First-principles data

When a neutral B vacancy defect in rhombohedral Hf₂BTe [R3̄m] (relative to the pure elements, supercell of 28 atoms) is calculated with optB88-vdW (remark: doubtful: it includes the strain energy of another functional's geometry), the formation energy is 2.9 eV.

We ran r²SCAN+rVV10 on a neutral Fe vacancy (12-fold site) in A15 Fe [Pm-3n] (32-atom cell, from the pure elements) and found that its formation energy is 2.2 eV.

When a neutral Sb vacancy in Sc5Si2Sb [Fmmm] (32-atom cell, from the pure elements) is calculated with MS-B86bl (remark: doubtful: it includes the strain energy of another functional's geometry), the formation energy is 4.1 eV.

We ran DFT (LDA) on a neutral native Ti interstitial in rhombohedral TiSn₃S₈ (titanium tin sulfide) [R3̄m] (relative to the pure elements, supercell of 24 atoms) (remark: doubtful: it includes the strain energy of another functional's geometry) and found that its formation energy is -4.1 eV.

We ran DFT-r2SCAN on neutral H in an interstitial position in rhombohedral RuAgBi₂O₆ (ruthenium silver bismuth oxide) [R3] (relative to the pure elements, supercell of 30 atoms) and found that its formation energy is -0.5 eV.

We ran BEEF-vdW on a neutral Ni vacancy defect (10-fold site) in monoclinic LaNb₂Ni₉ intermetallic [C2/m] (relative to the pure elements, supercell of 36 atoms) (remark: doubtful: it includes the strain energy of another functional's geometry) and found that its formation energy is 1.5 eV.

We ran r²SCAN+SOC on a neutral Cu vacancy defect in cubic TaNi₄Cu intermetallic [F4̄3m] (relative to the pure elements, supercell of 24 atoms) (remark: doubtful: it includes the strain energy of another functional's geometry) and found that its formation energy is 1.8 eV.

When a neutral Ag vacancy in AgRhF4 [C2/c] (24-atom cell, from the pure elements) is calculated with WC (remark: doubtful: it includes the strain energy of another functional's geometry), the formation energy is 0.6 eV.